| Crystal | Method | Remark | Longest N-C bond length within the adsorbate [Å] | C-C bond length within the adsorbate [Å] |
|---|---|---|---|---|
| BHN(C(CH3)(NCH3))(CH3) adsorbed on Rh(111) | rev-vdW-DF2 | some starts fell apart, so it may be short-lived | 1.48 | 1.51 |